DFT results

| Compound | Space group | Case | Method | Volume [Å³/atom] |
|---|---|---|---|---|
| Ga$_4$AsPSb$_2$ | I-4, tetragonal | - | HSE06 | 25.0 |
| AgIn$_3$As$_2$S$_2$ | P-4m2, tetragonal | at 1.5 gigapascals | MACE-MPA-0 (machine-learned potential) | 26.9 |
| LiCuH | P4/mmm, tetragonal | - | r2SCAN+SOC | 9.3 |
| VMo | Pm-3m, cubic | 1/1 superlattice | PBEsol | 14.0 |
| IrRh$_2$ | Immm, orthorhombic | - | SCAN+rVV10 | 13.5 |
| Rh3Sn | I4/mmm | -3% biaxial strain in the (100) plane | r2SCAN | 14.7 |
| Li3PS4 | P-43m | - | B1WC | 26.7 |
| MgCdF4 | I41md | - | r2SCAN+D4 | 12.9 |